Relaxed structures from a DFT study of As on O's site at the perfect basal screw dislocation in ZnO (P63mc)

They can include metastable forms and reference structures, such as a clean host or a free molecule. Learned potentials proposed many of the starting structures, and made any amorphous part.

The defect in the dipole's cell (AsO287Zn288, charge -1), relaxed in r2SCAN:
576
Lattice="16.8602 -15.5683 1.6174 16.7856 15.5684 -1.618 0 0 12.941" pbc="T T T"
O 23.581 7.459 -0.676
Zn 10.483 8.083 -0.656
O 12.349 7.466 -0.466
Zn 21.725 8.093 -0.481
O 21.711 10.072 -0.47
Zn 12.365 10.675 -0.481
O 21.725 4.893 -0.384
Zn 12.354 5.491 -0.39
O 17.969 7.473 -0.384
Zn 16.1 8.085 -0.378
O 16.103 10.061 -0.385
Zn 17.969 10.684 -0.379
O 16.105 4.877 -0.297
Zn 17.973 5.495 -0.293
O 17.963 12.659 -0.302
Zn 16.095 13.276 -0.296
O 12.325 2.295 -0.184
Zn 21.712 2.921 -0.211
O 17.966 2.309 -0.133
Zn 16.091 2.899 -0.113
O 16.147 -0.26 0.116
Zn 18.015 0.341 0.117
O 21.781 -0.282 0.183
Zn 12.365 0.333 0.19
O 3.936 2.269 0.207
Zn 30.097 2.867 0.189
O 18.009 -2.881 0.299
Zn 16.152 -2.234 0.258
Zn 23.623 0.362 0.328
O 12.346 -2.878 0.365
Zn 21.783 -2.257 0.378
O 10.517 -0.285 0.408
O 26.322 2.242 0.367
Zn 7.698 2.871 0.457
O 10.451 -5.499 0.649
Zn 23.668 -4.848 0.635
O 23.645 -2.869 0.602
Zn 10.494 -2.25 0.574
O 7.701 4.847 0.587
Zn 26.386 5.484 0.614
O 27.365 -5.507 0.936
Zn 24.528 8.093 0.941
Zn 6.787 -4.86 0.967
O 6.778 -2.88 1.008
Zn 27.364 -2.278 1.031
O 24.548 4.847 1.03
Zn 9.535 5.479 1.006
O 9.542 7.457 0.963
O 20.776 7.48 1.134
O 13.301 10.055 1.135
Zn 20.773 10.686 1.149
O 29.22 -2.92 1.234
Zn 4.917 -2.282 1.223
O 27.366 -0.316 1.202
Zn 24.551 2.872 1.156
O 13.299 4.869 1.224
Zn 20.78 5.505 1.235
O 15.16 7.465 1.238
Zn 13.291 8.079 1.152
Zn 18.908 8.09 1.234
O 18.906 10.067 1.237
Zn 15.165 10.676 1.233
Zn 6.768 0.357 1.289
O 9.472 2.256 1.256
O 18.915 4.882 1.323
Zn 15.165 5.488 1.321
O 15.162 12.65 1.32
Zn 18.9 13.278 1.317
O 4.931 -0.31 1.433
Zn 29.212 0.288 1.425
O 20.77 2.304 1.411
Zn 13.289 2.896 1.44
O 32.962 -0.321 1.49
Zn 1.185 0.3 1.495
O 15.148 2.267 1.497
Zn 18.901 2.904 1.497
O 15.188 -13.307 1.744
Zn 18.934 -12.686 1.739
O 18.972 -0.26 1.73
Zn 15.045 -4.759 1.771
O 15.138 -2.773 1.834
O 13.303 -0.263 1.815
Zn 15.198 0.277 1.764
Zn 20.834 0.352 1.796
O 29.156 2.238 1.812
Zn 4.864 2.921 1.828
O 18.958 -10.726 1.892
Zn 15.186 -10.184 1.895
O 15.158 -8.243 1.944
O 19.094 -5.471 1.936
Zn 18.987 -2.234 1.878
O 13.307 -10.747 2.023
Zn 20.8 -10.041 2.002
Zn 18.924 -7.436 2.045
O 13.2 -5.488 2.016
O 20.858 -2.867 2.003
Zn 13.27 -2.235 1.994
O 24.629 -0.268 1.989
Zn 9.534 0.342 2.022
O 6.697 2.254 2.048
Zn 27.316 2.901 1.984
O 20.817 -8.075 2.1
Zn 13.368 -7.451 2.085
Zn 20.93 -4.846 2.054
O 9.556 -2.883 2.2
Zn 24.585 -2.241 2.218
O 27.335 4.857 2.23
Zn 6.744 5.484 2.209
O 9.592 -8.108 2.277
Zn 24.546 -7.475 2.293
O 24.582 -5.495 2.262
Zn 9.582 -4.863 2.295
O 7.723 -5.495 2.58
Zn 26.432 -4.873 2.558
O 26.413 -2.897 2.647
Zn 7.729 -2.246 2.632
O 10.494 4.865 2.623
Zn 23.598 5.482 2.643
O 23.582 7.46 2.555
Zn 10.483 8.08 2.581
O 3.98 -2.905 2.838
Zn 26.387 0.336 2.83
O 23.548 2.262 2.8
Zn 12.355 5.483 2.842
O 12.348 7.461 2.768
O 17.967 7.47 2.849
Zn 21.725 8.09 2.752
O 16.102 10.06 2.849
O 21.715 10.07 2.764
Zn 12.362 10.672 2.755
Zn 30.154 -2.299 2.857
O 7.776 -0.272 2.865
Zn 10.468 2.906 2.874
O 16.105 4.864 2.935
O 21.728 4.898 2.853
Zn 17.97 5.494 2.938
Zn 16.099 8.084 2.855
Zn 17.969 10.683 2.855
O 17.964 12.658 2.933
Zn 16.094 13.271 2.942
O 30.16 -0.331 3.042
Zn 21.717 2.926 3.026
O 2.126 -0.32 3.111
Zn 3.989 0.321 3.058
Zn 32.02 0.291 3.114
O 12.321 2.302 3.056
O 17.96 2.266 3.106
Zn 16.095 2.884 3.113
O 18.003 -13.304 3.371
Zn 16.129 -12.705 3.369
O 16.14 -0.365 3.369
O 21.781 -0.277 3.424
Zn 12.36 0.343 3.432
Zn 17.994 0.275 3.362
O 3.939 2.266 3.444
Zn 30.097 2.865 3.427
O 16.141 -10.736 3.546
Zn 18.043 -10.179 3.541
O 18.108 -2.757 3.535
Zn 16.136 -2.418 3.527
O 21.739 -10.68 3.621
Zn 12.412 -10.059 3.641
O 18.085 -8.239 3.629
Zn 16.137 -7.787 3.624
As 16.152 -5.495 3.629
Zn 18.309 -4.743 3.614
O 12.369 -2.894 3.621
Zn 21.772 -2.252 3.631
O 10.519 -0.297 3.646
Zn 23.624 0.364 3.567
O 26.322 2.244 3.604
O 12.411 -8.089 3.708
Zn 21.748 -7.459 3.721
O 21.811 -5.477 3.704
Zn 12.423 -4.882 3.717
Zn 7.698 2.869 3.693
O 23.638 -2.866 3.843
Zn 10.514 -2.267 3.815
O 7.702 4.845 3.821
Zn 26.386 5.484 3.847
O 23.613 -8.106 3.913
Zn 10.552 -7.464 3.89
O 10.523 -5.487 3.907
Zn 23.663 -4.846 3.885
O 27.362 -5.51 4.174
Zn 6.789 -4.86 4.196
O 6.779 -2.88 4.241
Zn 9.534 5.479 4.241
O 9.541 7.457 4.2
Zn 24.526 8.095 4.173
Zn 27.363 -2.275 4.268
O 24.548 4.849 4.265
O 27.369 -0.312 4.437
Zn 24.551 2.873 4.394
O 20.775 7.48 4.367
Zn 13.291 8.078 4.386
O 13.3 10.053 4.37
Zn 20.773 10.686 4.38
O 29.217 -2.923 4.471
Zn 4.918 -2.28 4.458
Zn 6.769 0.355 4.524
O 9.472 2.252 4.49
O 13.299 4.869 4.46
Zn 15.166 5.487 4.55
Zn 20.779 5.504 4.47
O 15.16 7.464 4.471
Zn 18.907 8.088 4.467
O 18.906 10.065 4.469
Zn 15.163 10.675 4.468
O 20.773 2.308 4.646
O 18.914 4.881 4.553
O 15.159 12.648 4.557
Zn 18.901 13.279 4.554
O 4.93 -0.308 4.673
O 32.96 -0.328 4.729
Zn 1.183 0.289 4.736
Zn 29.213 0.297 4.665
O 15.15 2.263 4.727
Zn 13.292 2.896 4.677
Zn 18.901 2.9 4.713
O 15.187 -13.312 4.994
Zn 18.935 -12.696 5.005
O 18.974 -0.247 5.003
Zn 15.199 0.268 4.968
Zn 20.837 0.357 5.036
O 13.301 -0.257 5.054
O 29.16 2.25 5.058
Zn 4.865 2.923 5.064
O 18.957 -10.737 5.191
Zn 15.188 -10.189 5.195
Zn 20.798 -10.047 5.241
Zn 18.927 -7.437 5.212
O 15.139 -2.756 5.232
Zn 13.268 -2.227 5.243
Zn 18.979 -2.22 5.193
O 24.629 -0.267 5.227
Zn 27.317 2.898 5.221
O 13.306 -10.749 5.258
O 15.16 -8.248 5.309
O 20.814 -8.081 5.339
Zn 13.368 -7.453 5.328
O 19.093 -5.473 5.295
O 20.851 -2.862 5.26
Zn 9.535 0.339 5.254
O 6.697 2.254 5.286
O 13.21 -5.487 5.419
Zn 20.924 -4.841 5.352
O 9.557 -2.884 5.439
Zn 6.75 5.483 5.444
O 9.59 -8.107 5.501
Zn 24.546 -7.473 5.531
O 24.579 -5.493 5.509
Zn 9.581 -4.866 5.516
Zn 15.05 -4.742 5.48
Zn 24.584 -2.24 5.456
O 27.332 4.855 5.467
O 7.722 -5.494 5.812
Zn 26.429 -4.87 5.796
O 23.58 7.46 5.787
Zn 10.481 8.083 5.817
O 26.412 -2.894 5.884
Zn 7.728 -2.248 5.867
O 10.493 4.864 5.858
Zn 23.596 5.481 5.878
O 23.544 2.262 6.036
O 12.347 7.466 6.003
Zn 21.723 8.093 5.984
O 21.711 10.072 5.996
Zn 12.361 10.673 5.991
O 3.98 -2.905 6.071
Zn 30.153 -2.297 6.092
O 7.778 -0.274 6.101
Zn 26.387 0.336 6.067
Zn 10.467 2.903 6.108
O 21.726 4.897 6.089
Zn 12.353 5.489 6.073
O 17.968 7.469 6.083
Zn 16.099 8.082 6.088
O 16.102 10.057 6.082
Zn 17.967 10.681 6.086
O 16.102 4.874 6.168
Zn 17.971 5.491 6.17
O 17.962 12.654 6.166
Zn 16.096 13.276 6.173
O 30.16 -0.331 6.277
Zn 3.982 0.337 6.293
Zn 32.018 0.297 6.35
O 12.323 2.303 6.295
O 17.965 2.318 6.346
Zn 16.087 2.894 6.339
Zn 21.712 2.925 6.266
O 2.127 -0.321 6.352
O 17.999 -13.322 6.619
Zn 16.137 -12.703 6.619
O 16.152 -0.247 6.623
Zn 18.018 0.353 6.611
O 21.782 -0.279 6.665
Zn 12.367 0.343 6.675
O 3.922 2.285 6.678
Zn 30.114 2.908 6.66
O 16.159 -10.744 6.811
Zn 17.999 -10.042 6.769
O 17.994 -8.073 6.844
Zn 16.113 -7.44 6.826
Zn 17.988 -4.869 6.811
O 18.01 -2.876 6.777
Zn 16.154 -2.22 6.803
Zn 23.624 0.364 6.804
O 26.319 2.244 6.84
O 21.746 -10.678 6.86
Zn 12.405 -10.061 6.873
O 12.384 -8.095 6.946
O 12.349 -2.877 6.875
Zn 21.777 -2.252 6.881
O 10.52 -0.283 6.886
Zn 7.697 2.872 6.928
Zn 21.749 -7.463 6.953
O 16.125 -5.477 6.988
O 21.816 -5.488 6.975
Zn 12.306 -4.851 7.013
Zn 10.527 -7.477 7.127
Zn 23.66 -4.848 7.137
O 23.639 -2.868 7.083
Zn 10.497 -2.247 7.058
O 7.702 4.848 7.059
Zn 26.382 5.48 7.085
O 23.613 -8.109 7.15
O 10.462 -5.501 7.167
O 27.36 -5.508 7.412
Zn 6.784 -4.859 7.426
O 9.54 7.455 7.437
Zn 24.515 8.091 7.41
O 6.776 -2.878 7.477
Zn 27.365 -2.27 7.505
O 24.544 4.846 7.501
Zn 9.537 5.478 7.477
Zn 24.549 2.871 7.629
O 20.775 7.486 7.601
Zn 13.292 8.08 7.62
O 13.304 10.055 7.603
Zn 20.767 10.69 7.61
O 29.216 -2.923 7.706
Zn 4.915 -2.273 7.69
O 27.372 -0.307 7.673
O 9.47 2.259 7.728
O 13.296 4.887 7.695
Zn 20.783 5.513 7.705
O 15.162 7.469 7.707
Zn 18.906 8.091 7.7
O 18.902 10.067 7.703
Zn 15.167 10.678 7.701
Zn 6.768 0.359 7.756
O 18.916 4.899 7.793
Zn 15.167 5.492 7.786
O 15.161 12.651 7.788
Zn 18.897 13.284 7.782
O 4.929 -0.3 7.903
Zn 29.216 0.315 7.893
O 20.764 2.296 7.883
Zn 13.277 2.92 7.913
O 32.967 -0.324 7.96
Zn 1.181 0.321 7.963
O 15.143 2.313 7.971
Zn 18.906 2.928 7.961
O 15.183 -13.311 8.232
Zn 18.924 -12.641 8.225
O 18.963 -0.292 8.224
Zn 15.184 0.343 8.224
O 13.322 -0.278 8.291
Zn 20.822 0.343 8.271
O 29.166 2.269 8.28
Zn 4.862 2.927 8.297
O 18.938 -10.675 8.394
Zn 15.209 -10.053 8.394
O 15.179 -2.863 8.403
Zn 18.952 -2.274 8.392
O 13.343 -10.698 8.49
Zn 20.799 -10.042 8.473
O 15.196 -8.088 8.476
Zn 18.924 -7.441 8.463
O 18.947 -5.467 8.463
Zn 15.163 -4.837 8.542
O 20.823 -2.883 8.486
Zn 13.313 -2.25 8.472
O 24.63 -0.27 8.463
Zn 9.532 0.348 8.493
O 6.693 2.257 8.519
Zn 27.317 2.899 8.455
O 20.799 -8.071 8.571
Zn 13.333 -7.463 8.557
O 13.3 -5.484 8.594
Zn 20.812 -4.867 8.554
O 9.579 -8.112 8.744
O 9.547 -2.878 8.679
Zn 24.584 -2.242 8.696
O 27.337 4.857 8.701
Zn 6.746 5.486 8.679
Zn 24.545 -7.475 8.767
O 24.579 -5.497 8.753
Zn 9.542 -4.855 8.772
Zn 26.426 -4.87 9.035
O 23.573 7.457 9.025
O 7.698 -5.498 9.053
O 26.412 -2.893 9.12
Zn 7.719 -2.239 9.104
O 10.497 4.864 9.095
Zn 23.592 5.479 9.114
Zn 10.484 8.085 9.05
O 12.35 7.472 9.24
Zn 21.718 8.096 9.222
O 21.696 10.073 9.232
Zn 12.37 10.676 9.223
O 3.976 -2.901 9.302
Zn 30.155 -2.291 9.321
O 7.775 -0.267 9.336
Zn 26.386 0.336 9.302
O 23.542 2.257 9.271
Zn 10.469 2.904 9.345
O 21.722 4.892 9.323
Zn 12.353 5.498 9.313
O 17.97 7.483 9.321
Zn 16.098 8.088 9.326
O 16.103 10.064 9.319
Zn 17.97 10.685 9.323
O 16.108 4.889 9.407
Zn 17.974 5.509 9.411
O 17.964 12.661 9.4
Zn 16.094 13.276 9.406
O 30.161 -0.324 9.503
Zn 3.981 0.34 9.525
O 12.324 2.294 9.526
Zn 21.711 2.92 9.498
O 2.125 -0.315 9.574
Zn 32.021 0.304 9.573
O 17.965 2.299 9.576
Zn 16.098 2.916 9.585
O 17.992 -13.285 9.84
Zn 16.127 -12.652 9.836
O 16.14 -0.273 9.838
Zn 18.012 0.329 9.832
O 21.776 -0.292 9.893
Zn 12.367 0.333 9.903
O 3.923 2.287 9.912
Zn 30.114 2.909 9.894
O 16.139 -10.688 10.015
Zn 18.001 -10.042 10.01
O 18.004 -2.88 10.009
Zn 16.141 -2.246 10
Zn 23.616 0.358 10.036
O 21.74 -10.672 10.091
Zn 12.409 -10.061 10.11
O 18.007 -8.072 10.096
Zn 16.131 -7.46 10.093
O 16.147 -5.489 10.095
Zn 18.008 -4.865 10.085
O 12.364 -2.884 10.089
Zn 21.762 -2.269 10.1
O 10.522 -0.286 10.118
O 26.319 2.245 10.072
O 12.385 -8.09 10.178
Zn 21.739 -7.457 10.19
O 21.763 -5.479 10.175
Zn 12.346 -4.859 10.189
Zn 7.697 2.874 10.161
O 23.627 -2.874 10.314
Zn 10.511 -2.251 10.287
O 7.704 4.849 10.29
Zn 26.38 5.481 10.318
O 23.602 -8.104 10.384
Zn 10.523 -7.474 10.362
O 10.49 -5.494 10.381
Zn 23.62 -4.856 10.359
O 27.371 -5.507 10.642
Zn 24.514 8.091 10.644
Zn 6.763 -4.854 10.663
O 6.768 -2.875 10.711
Zn 27.37 -2.272 10.737
O 24.543 4.845 10.735
Zn 9.538 5.479 10.712
O 9.542 7.456 10.669
O 20.776 7.485 10.841
O 13.305 10.058 10.841
O 29.222 -2.919 10.939
Zn 4.907 -2.273 10.924
O 27.371 -0.309 10.907
Zn 24.548 2.87 10.862
O 13.297 4.883 10.929
Zn 20.783 5.512 10.941
O 15.161 7.471 10.944
Zn 13.292 8.083 10.858
Zn 18.908 8.094 10.942
O 18.904 10.071 10.943
Zn 15.168 10.679 10.939
Zn 20.771 10.689 10.856
Zn 6.765 0.361 10.992
O 9.471 2.257 10.961
O 18.916 4.895 11.026
Zn 15.166 5.495 11.027
O 15.163 12.653 11.025
Zn 18.898 13.28 11.021
O 4.926 -0.302 11.134
Zn 29.217 0.305 11.123
O 20.765 2.292 11.117
Zn 13.28 2.915 11.144
O 32.961 -0.322 11.191
Zn 1.184 0.297 11.194
O 15.146 2.306 11.199
Zn 18.906 2.922 11.192
O 15.186 -13.304 11.446
O 18.961 -0.293 11.448
Zn 18.924 -12.642 11.458
O 13.321 -0.282 11.52
Zn 15.185 0.336 11.45
Zn 20.822 0.339 11.501
O 29.161 2.258 11.504
Zn 4.863 2.925 11.533
O 18.937 -10.675 11.627
Zn 15.208 -10.055 11.636
Zn 15.16 -4.841 11.646
O 15.178 -2.864 11.6
Zn 18.951 -2.273 11.622
O 13.341 -10.697 11.729
Zn 20.797 -10.042 11.711
O 15.196 -8.089 11.711
Zn 18.923 -7.441 11.729
O 18.947 -5.467 11.711
O 20.823 -2.882 11.72
Zn 13.312 -2.254 11.702
O 24.63 -0.27 11.692
Zn 9.529 0.346 11.724
Zn 27.315 2.899 11.688
O 20.798 -8.071 11.809
Zn 13.333 -7.464 11.8
O 13.299 -5.484 11.788
Zn 20.811 -4.865 11.794
O 6.696 2.259 11.752
O 9.543 -2.877 11.899
Zn 24.589 -2.243 11.917
O 27.329 4.856 11.934
Zn 6.75 5.484 11.913
O 9.577 -8.111 11.976
Zn 24.547 -7.475 11.997
O 24.587 -5.497 11.958
Zn 9.532 -4.855 11.979
O 7.69 -5.499 12.277
Zn 26.433 -4.872 12.259
O 26.415 -2.896 12.349
Zn 7.716 -2.24 12.335
O 10.495 4.863 12.33
Zn 23.595 5.48 12.35
O 3.979 -2.901 12.542
Zn 26.388 0.334 12.536
O 23.545 2.26 12.506
Zn 30.156 -2.294 12.559
O 7.772 -0.269 12.569
Zn 10.47 2.903 12.581
O 30.16 -0.325 12.74
O 2.124 -0.318 12.815
Zn 3.986 0.324 12.763
Zn 32.022 0.296 12.811
O 18 -13.313 13.066
Zn 16.136 -12.693 13.058
O 16.157 -10.736 13.223
O 16.122 -5.48 13.203
O 21.745 -10.675 13.323
Zn 12.404 -10.062 13.35
Zn 18 -10.04 13.252
O 12.383 -8.095 13.41
O 17.995 -8.071 13.35
Zn 21.75 -7.46 13.424
Zn 16.112 -7.445 13.363
O 21.824 -5.486 13.369
Zn 12.293 -4.854 13.361
Zn 17.987 -4.872 13.357
O 23.614 -8.108 13.616
Zn 10.528 -7.474 13.596
